Computed values

La-doped wurtzite AlN with La on 33.3% of cation sites, fully relaxed, single Al32La16N48 SQS, single domain
functional: r2SCAN+rVV10
remark: not checked against measurements
elastic constant C11: 201 GPa
elastic constant C12: 114 GPa
elastic constant C13: 102 GPa
elastic constant C33: 239 GPa
elastic constant C44: 43 GPa